Q: What does r2SCAN give for Mg4Pd9Al24 (P-1)?
A: The average partial charge on magnesium by Bader partitioning is 1.60 e, the average partial charge on palladium by Bader partitioning is -3.88 e and the average partial charge on aluminum by Bader partitioning is 1.19 e.

Q: What does r2SCAN give for Rb2Sr2UO6 (C2/m)?
A: The Rb 4p electron count per atom (filled states) is 6.0, the mean energy of the filled rubidium 4p states measured from the valence band edge is -9.91 eV, the U 6d electron count per atom (filled states) is 1.8, the mean energy of the filled uranium 6d states measured from the valence band edge is -2.46 eV, the U 5f electron count per atom (filled states) is 2.4 and the mean energy of the filled uranium 5f states measured from the valence band edge is -1.31 eV.

Task: estimate the r2SCAN result for BaCu2Ga (P63/mmc).
Answer: partial DOS of Ba 5d states at E_F per eV and Ba atom 0.67, partial DOS of Cu 3d states at E_F per eV and Cu atom 0.13, partial DOS of Ga 4s states at E_F per eV and Ga atom 0.039 and partial DOS of Ga 4p states at E_F per eV and Ga atom 0.70

Task: estimate the r2SCAN result for Na3Sc2InSe6 (C2/m).
Answer: non-SOC r2SCAN band gap 1.51 eV

Task: estimate the r2SCAN result for Nb2W3Mo4 (P-3m1).
Answer: absorptive part of the interband relative permittivity at 0.5 eV 93, absorptive part of the interband relative permittivity at 0.75 eV 38, absorptive part of the interband relative permittivity at 1 eV 33, absorptive part of the interband relative permittivity at 1.25 eV 36, absorptive part of the interband relative permittivity at 1.5 eV 33 and absorptive part of the interband relative permittivity at 2 eV 26

Task: estimate the r2SCAN result for Mg2ScCr3S8 (R-3m).
Answer: bandgap pressure coefficient α_P 1.7 meV/GPa, calculated volumetric deformation potential of the energy gap -0.14 eV, calculated logarithmic volume derivative of the minimum direct bandgap -0.10 eV, volume scaling exponent of the magnetic moment 0.36 and K 83.4 GPa

Q: What does r2SCAN give for Y2MoCrC3 (Cm)?
A: The net magnetic moment μ is 0.13 μB/atom.

Task: estimate the r2SCAN result for MgPtAl (Pnma).
Answer: density of states at the Fermi level with spin-orbit coupling 0.33 per eV per atom and binding energy per atom relative to free atoms (SOC included) 4.38 eV per atom

Q: What does r2SCAN+U give for Cs3Na2PuCl9 (P-3m1)?
A: The Pu atomic magnetic moment μ(Pu) is 3.86 μB.

Task: estimate the r2SCAN+rVV10 result for BaSrSiSe4 (P21/m).
Answer: bandgap pressure coefficient α_P -26.1 meV/GPa, calculated volumetric deformation potential of the energy gap 0.82 eV, calculated logarithmic volume derivative of the minimum direct bandgap 0.82 eV and K 31.3 GPa

Task: estimate the r2SCAN result for ScPt2Zn4 (P42/mnm).
Answer: plasma frequency 4.93 eV, v_F,rms 6.37 ×10⁵ m/s, ρλ 14.0 ×10⁻¹⁶ Ω m², smallest principal plasma frequency 4.38 eV, ω_p,max 5.87 eV and figure of merit ρλ along the optimal transport axis 10.5 ×10⁻¹⁶ Ω m²

Task: estimate the r2SCAN+U result for FeAu2F8 (P21/c).
Answer: cell volume per atom 14.3 Å³ per atom